First-principles data

According to rev-vdW-DF2, the reaction SiH(CH3)3* → SiH(CH3)2* + CH3* on Ir(111) precovered with 2.5 Me-amd per nm² (1.61 nm² cell, Me-amd: N,N'-dimethylacetamidinate) (remark: this method missed its lab check on clean surfaces' barriers) has an activation barrier from the adsorbed reactant of 1.92 eV and an energy of the transition state relative to the gas-phase reactant of 1.35 eV.
According to ωB97M-V//r2SCAN+rVV10, the ligand transfer F* + SiHCl(CH3)2 → H* + SiFCl(CH3)2, which hands H to a top Zr atom (originally bonded to 5 F and 3 O) on fluorinated m-ZrO2(-111) with 18.0 F/nm² (in-plane supercell area: 1.33 nm2) (remark: r2SCAN+rVV10 missed its lab check on barriers; the starting site has a lower form; the surface is metastable, as it has a lower form) has an activation barrier (from the adsorbed state) of 1.14 eV, a transition-state energy (relative to the separated reactants) of 0.48 eV and a reverse barrier (from the adsorbed products) of 0.39 eV.
At the RPBE level, Cu diffusion along the Rh(111)/N-terminated TiN(111) coincidence interface (coincidence-site match of 16:13 surface cells, θ = 13.9°, TiN strain -0.4%, -0.4%) (remark: the same calculation in r2SCAN missed its lab check; an idealized interface) shows an activation energy including any defect formation (along [-101]) of 1.71 eV, an activation energy including any defect formation (along [1-21]) of 1.71 eV, an activation energy in the easiest direction minus the bulk's of -1.50 eV and an activation energy in the easiest direction minus the bulk's, plus the segregation energy of -1.96 eV.
At the DD-PBE0 on HSE06 geometries level, a vacancy of Al next to interstitial H in θ-Al2O3 [C2/m] (charge -1, spin 1/2, on the Al site with 4 O at a mean 1.77 Å, about Cs symmetry, nucleus: Al with 4 O at 1.75 to 1.80 Å, 4.32 Å from the atom with the most spin, mean of 2 alike) shows a quadrupole coupling eQVzz/h of ²⁷Al of 5.60 MHz and a net spin on the atom (in its Voronoi cell) of 0.000 electrons.
According to PBEsol on r2SCAN geometries, Rh impurity in molybdenum monocarbide [P-6m2] (chemical potentials bounded by the elemental phases or spontaneous vacancy formation, competing compounds not considered) (remark: not checked against measurements) has an equilibrium activation energy of diffusion as an interstitial, from its most stable site (Mo-rich) of 8.20 eV and an equilibrium activation energy of diffusion as an interstitial, from its most stable site (C-rich) of 8.65 eV.
According to HSE06 on r2SCAN geometries, an O atom (bonded to 1 In and 3 Zn at 1.92 to 2.08 Å) in amorphous In-Zn-O with In:Zn = 1:5 (defect-free, melt-quenched sample 5) (remark: such values missed their lab check; a learned potential made the glass) has a quadrupole coupling C_Q of ¹⁷O of 1.62 MHz.
At the DD-PBE0 on HSE06 geometries level, interstitial Ru in 4H-SiC [P63mc] (4H polytype, charge -1, spin 1/2, about C1 symmetry, nucleus: Si with 4 C at 1.86 to 2.00 Å and 1 Ru at 2.29 Å, 2.29 Å from the atom with the most spin) shows a net spin on the atom (in its Voronoi cell) of 0.005 electrons.
At the r2SCAN ΔSCF on r2SCAN+rVV10 geometries level, a C atom (in C9H23HfN3; bonded to 3 H and C; one of 3 alike) of the adsorbed product of the step O-Hf(NEtMe)3* + O → O-Hf(NEtMe)2(NMeCHMe)* + OH (earlier: Hf(NEtMe)4 binds at O-H and loses NEtMe as HNEtMe) on hydroxylated monoclinic HfO2(-111), with 2.3 terminal OH and 2.3 bridging OH per nm² (coverage 0.76 per nm²) (remark: its lab check passed, but had no case like this; the product may have lower forms) shows a core-level C 1s binding energy (from the vacuum level of the adsorbate-free surface, calibrated to one measured line) of 289.77 eV.